Simulation summary

[LDA] NiGaSn [F-43m], Ge substituting for Ga, 1 in 8: electronic density of states near the Fermi level (within about 0.4 eV) = 0.364 states/eV per atom
[HSE06] Y2Rh3PdIn2 [P3m1], neutral Pd-on-Rh antisite defect (next to 3 In, 1 Pd, 3 Rh and 4 Y), calculated in a cell of 32 atoms: electronic density of states near the Fermi level (within about 0.4 eV) = 0.442 states/eV per atom
[r2SCAN] Ba2MgPtO6 [Fm-3m]: electronic density of states near the Fermi level (within about 0.4 eV) = 0.636 states/eV per atom
[PBEsol] TiPt4Pd3Si8 [Pm], Ru-for-Pt substitution (site 3 of 4), substitution level 1/8: electronic density of states near the Fermi level (within about 0.4 eV) = 0.386 states/eV per atom
[rev-vdW-DF2] Ta2WTe3S3 [Cm]: electronic density of states near the Fermi level (within about 0.4 eV) = 0.316 states/eV per atom
[PBEsol] L12 ScIr3 [Pm-3m], neutral Sc-on-Ir antisite defect, calculated in a cell of 32 atoms: electronic density of states near the Fermi level (within about 0.4 eV) = 0.904 states/eV per atom
[r²SCAN+D3(BJ)-ATM] HfTa4Nb2C7 [C2/m], neutral vacant C site (next to 2 Hf, 1 Nb and 3 Ta), calculated in a cell of 28 atoms: electronic density of states near the Fermi level (within about 0.4 eV) = 0.318 states/eV per atom
[BLYP] Ru6GeSi5 [Pmmm]: electronic density of states near the Fermi level (within about 0.4 eV) = 0.184 states/eV per atom
[LDA] ordered Mg0.25Cd0.75O [Pmmm]: electronic density of states near the Fermi level (within about 0.4 eV) = 0.130 states/eV per atom
[HSE06] LaRhGa [P63/mmc]: electronic density of states near the Fermi level (within about 0.4 eV) = 0.590 states/eV per atom
[PBEsol] Cu3SbSe4 [P-43m], neutral Sb-on-Se antisite defect, calculated in a cell of 32 atoms: electronic density of states near the Fermi level (within about 0.4 eV) = 0.436 states/eV per atom
[PBEsol] Z phase (NbCrN), Cu-for-Cr substitution, substitution level 1/8: electronic density of states near the Fermi level (within about 0.4 eV) = 0.465 states/eV per atom
[HSE06] Sc8Se [P-62m]: electronic density of states near the Fermi level (within about 0.4 eV) = 0.729 states/eV per atom
[WC] Ti6PdSb [Pm-3]: electronic density of states near the Fermi level (within about 0.4 eV) = 1.198 states/eV per atom
[BLYP] ordered Ba0.5Sr0.25Ca0.25 [P4/mmm], Y-for-Sr substitution, substitution level 1/8: electronic density of states near the Fermi level (within about 0.4 eV) = 1.327 states/eV per atom
[r²SCAN+SOC] Sn7Ge2Si5 [R3m], Al-for-Ge substitution (next to 1 Si and 3 Sn), substitution level 1/6: electronic density of states near the Fermi level (within about 0.4 eV) = 0.100 states/eV per atom
[PBEsol] ordered W0.5Mo0.5Ru3 [P-3m1]: electronic density of states near the Fermi level (within about 0.4 eV) = 0.965 states/eV per atom, modulus of rigidity (Hill average) = 187.1 GPa, VRH Young's modulus = 473.3 GPa, C11 = 570.4 GPa, C12 = 217.6 GPa, C13 = 200.7 GPa
[r²SCAN+D3(BJ)] ZrTiSe4 [P2/m], Re substituting for Ti, 1 in 4: electronic density of states near the Fermi level (within about 0.4 eV) = 0.175 states/eV per atom, degree of spin polarisation around EF = -5.39 %, total spin magnetic moment of the cell = 2.973 Bohr magnetons, largest single-site spin moment (m_max) = 1.851 Bohr magnetons
[r2SCAN] Ti2Zr2MoC5 [R3m], neutral vacant C site (site 3 of 5), calculated in a cell of 40 atoms: electronic density of states near the Fermi level (within about 0.4 eV) = 0.265 states/eV per atom
[r2SCAN] Ga2AlNAs2 [P3m1], C substituting for N (next to 1 Al), 12.5% C: electronic density of states near the Fermi level (within about 0.4 eV) = 0.097 states/eV per atom
[HISS] TiNbMoAl [P4mm], Si-for-Al substitution, substitution level 1/8: electronic density of states near the Fermi level (within about 0.4 eV) = 0.329 states/eV per atom
[PBEsol] Ag2La4HgSn [Pmmm], Pb-for-Sn substitution, substitution level 1/4: electronic density of states near the Fermi level (within about 0.4 eV) = 0.964 states/eV per atom
[HISS] Pd5Ag2Te [I4mm]: electronic density of states near the Fermi level (within about 0.4 eV) = 0.252 states/eV per atom
[LDA] AgCu2Al5 [Cm]: electronic density of states near the Fermi level (within about 0.4 eV) = 0.284 states/eV per atom